We ran r²SCAN+U on monoclinic MnPtSbO6 [C2/c] (temperature: 300 K) and found that its median speed (heat carriers along the worst direction) is 1.6 km/s and its median lifetime (heat carriers along the worst direction) is 15 ps.
We ran HSE06 with spin–orbit coupling on conduction electrons in orthorhombic In2S3 [Cmc21] and found that its Seebeck coefficient at 300 K (doping 1e+18 per cm³) is -280 μV/K, its Seebeck coefficient at 300 K (doping 1e+19 per cm³) is -111 μV/K and its Seebeck coefficient at 300 K (doping 1e+20 per cm³) is -28 μV/K.